Calculated properties

adsorbed CF3COOH on CH3-terminated amorphous SiO2, with 4.1 CH3 per nm² bonded to surface Si, coverage 0.69 per nm², intact; HSE06-D3//r2SCAN+rVV10 (remark: not checked against measurements; one small patch, and a learned potential made the glass); binding energy to the surface (negative if bound) -0.60 eV